Computed values

HSE06 ΔSCF on r2SCAN geometries predicts that the Ge–Te complex (Ge_Si–Te_Si) in diamond cubic silicon (charge +2, atom: Ge with 3 Si at 2.39 Å and 1 Te at 2.69 Å, part of the defect) (remark: such values missed their lab check; one k-point can split like atoms by about 0.3 eV) has a core-level Ge 2p binding-energy shift (relative to Ge on Si's site at charge 0) of 1.30 eV.
r2SCAN+rVV10 predicts that the reaction HF(g) → HF(surface, split or whole) on rearranged surface-fluorinated rutile TiO2(110) slab (terminal F_t and bridging F_br) with HF adsorbed at an areal density of 1.7 nm⁻² (surface area of 1.15 nm² per cell) (remark: not checked against measurements; a rebuilt layer, which a real surface needn't reach; sensitive to the slab's thickness) has a mean reaction energy (from zero up to this coverage) of -0.96 eV and a mean reaction energy (from 0.9 per nm² up to this coverage) of -0.85 eV.
ωB97M-V//PBE0-D3(BJ) gives the gas-phase reaction NbCl5(NH2Me) → NbCl5 + MeNH2 (remark: not checked against measurements) a bond dissociation enthalpy at 298 K of 120.9 kJ/mol, a Gibbs energy of reaction at 298 K and 1 bar of 74 kJ/mol, a Gibbs energy of reaction at 500 K and 1 bar of 42 kJ/mol and a Gibbs energy of reaction at 700 K and 1 bar of 10 kJ/mol.
RPBE//rev-vdW-DF2 predicts that HCOOH(a) → HCO(a) + OH(a) on the ruthenium (0001) surface has an activation barrier from the adsorbed reactant of 0.57 eV and an energy of the transition state relative to the gas-phase reactant of 0.38 eV.
HSE06 gives an interstitial O2 molecule in amorphous InGaZnO4 (cooled at 270 K/ps) (at a site beside a void where it rests at charge 0 as a triplet O2 molecule, with O bonded to no metal, and O bonded to In at 2.52 Å, Fermi level at the conduction band minimum, against O2 gas) (remark: a learned potential made the glass; not checked against measurements, and a related check on crystals missed; without dispersion; one site in one model) a formation energy (charge 0) of 0.93 eV, a formation energy (charge -1) of 0.25 eV and a formation energy (charge -2) of 0.09 eV.
optB88-vdW//rev-vdW-DF2 predicts that CH3CH2CH3 adsorbed on the Ir(211) surface (remark: the same calculation in rev-vdW-DF2 missed its lab check) has an adsorption energy (negative if bound) of -0.57 eV and a formation energy (against CH4(g) and H2(g)) of 0.77 eV.
ωB97M-V//ωB97X-D3(BJ) predicts that F loss from SiFClI2⁺ to give SiClI2⁺ in the gas phase (remark: not checked against measurements) has a dissociation energy at 0 K of 4.07 eV.
r2SCAN-D4//ωB97X-D3(BJ) gives the gas-phase dissociative electron attachment e⁻ + WO2(OiPr)2 → WO(OiPr)2 + O⁻ (remark: not checked against measurements) a thermochemical threshold energy at 0 K of 5.83 eV.
ωB97M-V/SMD//B3LYP-D4 gives the reaction of H2O2 with Si(OH)3(OSiF3) in water to give SiF3(OOH) and Si(OH)4 (1 M undissociated species in pure water, implicit solvent only) (remark: checked against only a few measurements) a Gibbs energy of reaction at 25 °C of 40.4 kJ/mol and an electronic energy of reaction of 45.0 kJ/mol.
harmonic transition-state theory on r2SCAN+rVV10//rev-vdW-DF2 gives SiF2I2(ads) → SiF2I(ads) + I(ads) on Si-terminated tetragonal MoSi2(112) (remark: the same calculation in rev-vdW-DF2 missed its lab check on barriers) a log10 of the forward rate constant in s⁻¹ (200 °C) of 9.4, a log10 of the forward rate constant in s⁻¹ (300 °C) of 9.9, a log10 of the forward rate constant in s⁻¹ (400 °C) of 10.3, a log10 of the backward rate constant in s⁻¹ (300 °C, per site at unit coverages) of -4.1 and a log10 of the reaction probability per collision from the gas (300 °C) of -2.6.
B2GP-PLYP-D3(BJ)//ωB97X-D3(BJ) gives the gas-phase dissociative ionization e⁻ + OsO3 → OsO2 + O⁺ + 2 e⁻ (remark: not checked against measurements) a thermochemical threshold energy at 0 K of 20.05 eV.
PBE0-D3(BJ)//ωB97X-D3(BJ) predicts that the gas-phase dissociative ionization e⁻ + PtMe3 → PtMe2 + CH3⁺ + 2 e⁻ (remark: not checked against measurements) has a thermochemical threshold energy at 0 K of 11.30 eV.
r2SCAN + Boltzmann transport gives Pmmn Cu3Al(100) with one adsorbed Cl atom per cell (92 Å² surface cell, with the a axis shorter than b) (remark: this method missed its lab check on pure metals) a diffuseness 1 - p of electron scattering (share of drift momentum lost, 0 if specular) of 0.329, an added resistivity times thickness per surface of a thick film (averaged over current directions) of 5.50 μΩ cm nm, an added resistivity times thickness per surface of a thick film (current along [001]) of 4.65 μΩ cm nm, an added resistivity times thickness per surface of a thick film (current along [010]) of 6.36 μΩ cm nm, a diffuse-scattering cross-section per defect of 20.6 Å² and a rise in resistivity times thickness over the clean surface's, scaled to one defect per nm² of 3.44 μΩ cm nm.
a collision-limit estimate on CCSD(T)//PBE0-D3(BJ) predicts that the gas-phase reaction [InCl2(OMe)]2 → 2 InCl2(OMe) (remark: not checked against measurements) has a log10 of an upper bound on the high-pressure rate constant in s⁻¹ (200 °C) of -6.5, a log10 of an upper bound on the high-pressure rate constant in s⁻¹ (300 °C) of -1.8 and a log10 of an upper bound on the high-pressure rate constant in s⁻¹ (400 °C) of 1.5.
ωB97M-V//ωB97X-D3(BJ) predicts that the gas-phase dissociative ionization e⁻ + GeCl4(NH3) → GeCl4⁺ + NH3 + 2 e⁻ (remark: not checked against measurements) has a thermochemical threshold energy at 0 K of 11.47 eV.
r2SCAN+rVV10 predicts that the etch step (*O)2SiF(OH) + H2O(g) → (*O)SiF(OH)2 + *OH (H2O breaking the Si-O back bond) on α-quartz SiO2(0001) with 9.7 OH per nm², all in geminal Si(OH)2 pairs (surface area of 1.44 nm² per cell) has a Si-O distance at the transition state (a bond that the reaction forms) of 1.81 Å, a O-H distance at the transition state (a bond that the reaction forms) of 1.30 Å, a O-H distance at the transition state (a bond that the reaction breaks) of 1.15 Å, a Si-O distance at the transition state (a bond that the reaction breaks) of 1.90 Å and a lower bound on the transition state's imaginary frequency of 872 cm-1.